Calculated properties

LDA predicts that MoReSn2S8 in P3m1 (+1.5% biaxial strain in the (0001) plane) has a density of states within about 0.4 eV of the Fermi level of 0.244 states/eV per atom.

PBE+D3(BJ) gives ordered VW0.5Mo0.5S4 in Pmm2, No. 25 (+1.5% equibiaxial strain in (010)) (remark: doubtful) a density of states within about 0.4 eV of the Fermi level of 0.457 states/eV per atom.

LDA gives NbSi2C3 in P3m1, No. 156 (-3.6% equibiaxial strain in (11-20)) a density of states within about 0.4 eV of the Fermi level of 0.280 states/eV per atom, an energy relative to the unstrained cell of 42.86 meV/atom and a mean in-plane stress, positive in tension of -16.61 GPa.

LDA predicts that Sn2Si4C5Ge in P3m1, No. 156 (+2% equibiaxial strain in (0001)) (remark: doubtful) has a density of states within about 0.4 eV of the Fermi level of 0.178 states/eV per atom.

LDA predicts that HfWV2O8 in Cmmm (spins ferromagnetic) has a density of states within about 0.4 eV of the Fermi level of 0.532 states/eV per atom, a spin polarisation near the Fermi level of 74.41 % and a largest spin moment on one atom of 1.443 μB.

GGA-PBEsol predicts that TaNbMo2Al12 in Pmmm (+3% biaxial strain in the (001) plane) has a density of states within about 0.4 eV of the Fermi level of 0.415 states/eV per atom, an energy relative to the unstrained cell of 24.92 meV/atom and a mean in-plane stress, positive in tension of 8.359 GPa.

GFN1-xTB (tight binding) predicts that W3SnSSe7 in P3m1 (-2.4% biaxial strain in the (0001) plane) (remark: doubtful: it relaxed to a cell whose proportions differ from the given one's by over 8%) has a density of states within about 0.4 eV of the Fermi level of 0.203 states/eV per atom, an energy relative to the unstrained cell of 5.188 meV/atom and a mean in-plane stress, positive in tension of -0.882 GPa.

PBE+D3(BJ) gives WNbS3Te in P-6m2 (-2.4% uniaxial strain along [11-20], other dimensions held) a density of states within about 0.4 eV of the Fermi level of 0.370 states/eV per atom, an energy relative to the unstrained cell of 6.736 meV/atom and a uniaxial stress, positive in tension of -4.639 GPa.

optB88-vdW gives TaWMo2Se8 in Pmm2 (-1.2% biaxial strain in the (010) plane) (remark: doubtful) a density of states within about 0.4 eV of the Fermi level of 0.282 states/eV per atom.

r²SCAN+SOC predicts that TaWMoN3 in P-6m2 has a density of states within about 0.4 eV of the Fermi level of 0.429 states/eV per atom.

GGA-PBEsol predicts that Sn3As4 in P63/m has a density of states within about 0.4 eV of the Fermi level of 0.299 states/eV per atom, an elastic constant C11 of 41.81 GPa, an elastic constant C12 of 24.02 GPa, an elastic constant C13 of 19.95 GPa, an elastic constant C33 of 60.24 GPa and an elastic constant C44 of -6.71 GPa.

GGA-PBEsol predicts that Zr10Al3P3 in P-62m, No. 189 has a density of states within about 0.4 eV of the Fermi level of 0.584 states/eV per atom.

LDA predicts that MgCuO2 in P3m1, No. 156 (P3m1-type order, 38% pairs of dissimilar atoms) has a density of states within about 0.4 eV of the Fermi level of 0.538 states/eV per atom and a largest spin moment on one atom of 0.039 μB.

r²SCAN predicts that Cu2CoAl in P-3m1, No. 164 has a density of states within about 0.4 eV of the Fermi level of 0.458 states/eV per atom and a largest spin moment on one atom of 1.988 μB.

GGA-PBE predicts that WMo2VS8 in Pm, No. 6 has a density of states within about 0.4 eV of the Fermi level of 0.419 states/eV per atom.

GGA-PBE gives WTiO4 in C2/m, No. 12 a density of states within about 0.4 eV of the Fermi level of 0.192 states/eV per atom.